Crystal, Space group, Method, Absorption of a small sphere in water (400 to 700 nm) [μm²/μm³], Absorption of a small sphere in water (700 to 1350 nm) [μm²/μm³]
Bi, "Cmcm, #63", r2SCAN+rVV10, 8.3, 1.9
SrIn2Bi2, Cmcm, r2SCAN+rVV10, 13, 4.0
CrMnCo2, "I4/mmm, #139", DFT-r2SCAN, 9.2, 3.4
LaMgRh2, "P4/mmm, #123", DFT-r2SCAN, 14, 4.8
Li2Mg2NiPtIn2, P-4m2, DFT-r2SCAN, 30, 4.7
CuSe2, Pnnm, DFT-r2SCAN, 19, 16
LaRh2Zn3, P6/mmm, DFT-r2SCAN, 18, 4.6
ZrTa3, Cmmm, DFT-r2SCAN, 20, 2.8
NbMn3B2, "P6/mmm, #191", DFT-r2SCAN, 13, 4.6
Co6AlSi, "P4/mmm, #123", DFT-r2SCAN, 18, 6.1
Ba3Cu4As4, C2/m, DFT-r2SCAN, 14, 3.3
La8In, "C2/m, #12", DFT-r2SCAN, 14, 3.4
Pd3Au2Zn2, "C2/m, #12", DFT-r2SCAN, 21, 5.7
HfNb2C2, "Immm, #71", DFT-r2SCAN, 14, 6.5
Sc2Pd3Sn2, R3m, DFT-r2SCAN, 15, 8.0
Li2Ba2Cd, "Immm, #71", DFT-r2SCAN, 39, 7.6
YMn2Si2C, "P4/mmm, #123", DFT-r2SCAN, 16, 5.9
Mn6Ga2N, "P4/mmm, #123", DFT-r2SCAN, 17, 6.6
Rh2MnSi, Fm-3m, DFT-r2SCAN, 14, 7.4
Mg5Ag3In, "P6_3/mcm, #193", DFT-r2SCAN, 8.6, 2.1
VOs, "Pm-3m, #221", DFT-r2SCAN, 7.4, 5.0
Ti2ZnGa, Fm-3m, DFT-r2SCAN, 15, 3.9
BaAgAuGa2, "Imm2, #44", DFT-r2SCAN, 21, 4.5
Hf2Al, "I4/mcm, #140", DFT-r2SCAN, 16, 6.9
CuInBi, F-43m, DFT-r2SCAN, 16, 2.6
Ca2SbAs2, P4/mbm, r2SCAN+rVV10, 13, 12
Rh2SnGe, Pmmn, DFT-r2SCAN, 17, 5.7
LaAu3Bi, "Cmcm, #63", DFT-r2SCAN, 21, 5.0
Ca2IrPtZn, Imm2, DFT-r2SCAN, 17, 7.1
LaYGa3, "Cmcm, #63", DFT-r2SCAN, 15, 5.8
LaIr2GaGe, P4/nmm, DFT-r2SCAN, 14, 6.1
Li2Mg8Ni, "C2/m, #12", DFT-r2SCAN, 9.6, 3.8